Task: estimate the ωB97M-V//r2SCAN+rVV10 with a CCSD(T) cluster correction result for the etch step (*O)2SiF2 + HF(g) + H2O(g) → (*O)SiF3 + *OH + H2O(g) (HF breaking the Si-O back bond, with H2O as the proton's relay; once the site has reacted with 1 HF) on α-cristobalite SiO2(101) with an F coverage of 4.9 nm⁻² (surface unit cell of 1.63 nm²) (remark: not checked against measurements; a better way to the gas may need less).
Answer: energy to desorb the gaseous product 0.45 eV

Task: estimate the r2SCAN-D4//ωB97X-D3(BJ) result for the reaction Te(NCO)2(g) + e⁻ → Te(NCO)(g) + NCO⁺(g) + 2e⁻ (remark: not checked against measurements).
Answer: minimum energy thermochemically required for the reaction at 0 K 14.13 eV

Q: What does transition-state theory on r2SCAN+rVV10 give for the reaction RuO4 → RuO4* (in which the surface's Si-N bond parts) at a full inhibitor layer of HCOOH (bound by HCOOH + NH2* → CHO2* + NH3; 4.3 per nm²) on amorphous Si3N4 surface with 4.3 NH2 nm⁻² and 4.3 NH nm⁻² (lateral cell area 1.16 nm², under 10 Pa of gas) (remark: not checked against measurements; from a constrained structure, not a true saddle; its edge-sharing tetrahedra may be unusually reactive; one patch of a glass that a learned potential made; other bonds change too; the slab has a lower form; with estimated vibrations)?
A: The log10 A (s⁻¹), reaction from the adsorbed state, 250 °C is 12.3 and the log10 of the rate constant from the adsorbed state in s⁻¹ at 250 °C is -21.7.

Q: What does PBEsol give for the point defect Zr_In in IGZO (ZnInGaO4) (space group R3m) (ordered host, defect in charge state +1) (remark: its small supercell probably lowers the symmetry)?
A: The d(Zr–O) for the 3 closest O atoms is 2.10 Å, the spring constant along the Zr–O axis for each of the 3 nearest O atoms is 6.1 eV/Å², the Zr–O distance (4th to 6th nearest O atoms) is 2.19 Å, the k_stretch(Zr–O) for the 4th–6th nearest O is 2.2 eV/Å², the separation between zirconium and its 7th closest neighboring oxygen atom is 2.54 Å and the Zr–O stretching force constant for the 7th nearest O atom is -1.8 eV/Å².

Task: estimate the ωB97M-V//ωB97X-D3(BJ) result for the gas-phase reaction CHFClI⁻ (weakly bound complex) → CHFCl + I⁻ (remark: not checked against measurements).
Answer: E_diss at 0 K 0.41 eV

Task: estimate the r2SCAN result for tetragonal (P42/nmc) ZrO2 with Sc on 3.12% of the cation sites and Ta on 3.12% of the cation sites (stress-free, one quasi-random Zr30ScTaO64 cell) (remark: the same calculation in r2SCAN+rVV10 missed its lab check; functionals disagree widely).
Answer: ε_r^S (static, mean) 98.1, lowest eigenvalue of the clamped static dielectric tensor 19.0, second-largest principal static permittivity at constant strain 99.4 and largest eigenvalue of the static dielectric tensor at fixed strain 175.8

Task: estimate the RPBE on rescaled r2SCAN geometries result for a free-standing 1.47 nm diameter [111] nanowire of Au (space group Fm-3m) (69 atoms per repeat).
Answer: density of states at the Fermi level 0.370 states/(eV atom)

Task: estimate the HSE06 on r2SCAN+rVV10 geometries result for layered hexagonal (held flat) AlN with Lu on 16.7% of the cation sites (clamped to the wurtzite phase's (0001) plane at +3% biaxial strain, one quasi-random Al40Lu8N48 cell) (remark: not checked against measurements).
Answer: anion-aligned VBM shift from the wurtzite film 1.10 eV and conduction band minimum relative to that of the wurtzite film, aligned at the anions 0.15 eV